Simulation summary

Formula; System; Theory; Remark; Result
gaseous GeEtCl3⁺; doublet, cation of: trichloro(ethyl)germane; ωB97X-D3(BJ); -; "Hirshfeld charge on Ge 0.51 e; ethyl ligand charge (Hirshfeld) 0.40 e; Hirshfeld (stockholder) charge of each Cl atom 0.03 e; unpaired spin population on germanium from Hirshfeld analysis 0.16; Hirshfeld spin density on the ethyl group 0.61; Hirshfeld atomic spin population of each Cl 0.07"
a-InGaZnO4 cooled at a rate of 3 × 10¹² K/s; Ga atom (bonded to 4 O at 1.83 to 1.89 Å), melt-quench model no. 8, without defects; HSE06 on r2SCAN geometries; "such values missed their lab check; a learned potential made the glass"; C_Q(⁷¹Ga) -19.8 MHz